1. rhombohedral intermetallic Ta2RuAl3 in No. 166: DFT-LDA density of states within about 0.2 eV of the Fermi energy 0.764 states/eV per atom
2. monoclinic ZrTe2S in No. 11: r2SCAN+D3(BJ) density of states within about 0.2 eV of the Fermi energy 0.163 states/eV per atom
3. triclinic In2SnGeAs2 in No. 1: DFT (PBEsol) density of states within about 0.2 eV of the Fermi energy 0.222 states/eV per atom
4. tetragonal intermetallic MgTaCu2 in No. 123: r2SCAN meta-GGA density of states within about 0.2 eV of the Fermi energy 0.566 states/eV per atom, average band velocity magnitude at EF 5.951 10⁵ m/s, polarization-averaged intraband plasma energy 6.437 eV, ωp (basal plane) 6.903 eV, Drude plasma energy ħω_p along the c axis 5.386 eV, directionally averaged resistivity–mean free path product 8.206 10⁻¹⁶ Ω m²
5. monoclinic titanium zirconium nitride (Ti2Zr2N3) in No. 12, on the lattice of Ti2V2N3: rSCAN density of states within about 0.2 eV of the Fermi energy 0.345 states/eV per atom
6. tetragonal intermetallic AgCu8 in No. 139: BEEF-vdW (remark: doubtful: the k-mesh, or the interpolation on it, may be too coarse) density of states within about 0.2 eV of the Fermi energy 0.299 states/eV per atom
7. tetragonal intermetallic AlHfPd2 in No. 123, on the lattice of MgHfPd2: HSE06 hybrid DFT density of states within about 0.2 eV of the Fermi energy 0.509 states/eV per atom, average band velocity magnitude at EF 6.237 10⁵ m/s
8. Sn2GePb2 in R-3m: r2SCAN meta-GGA density of states within about 0.2 eV of the Fermi energy 0.190 states/eV per atom